First-principles data

compound & system & theory & remark & net Rh growth per cycle (400 °C) [atoms/nm²] \\
\hline
Rh(EtCp)(CO)2/H$_2$O thermal ALD process for Rh on Rh(111) & doses: 10 Pa for 2 s then 100 Pa for 10 s, with 5 s purges & a mean-field microkinetic model on r2SCAN+rVV10//rev-vdW-DF2 (worse than guessing on published processes) & this model missed its lab check; the model has no sink for the precursor's carbon, so any that stays limits growth; the slab's lower magnetic state isn't used; self-limited growth & 3.2 \\